DFT results

* InB₃N₄ (No. 38), biaxially strained by +1.5% in the (010) plane: DFT-r2SCAN average volume per atom 10.0 Å^3/atom
* Ba₂RbCsP₂ (No. 115): DFT-PBEsol average volume per atom 38.5 Å^3/atom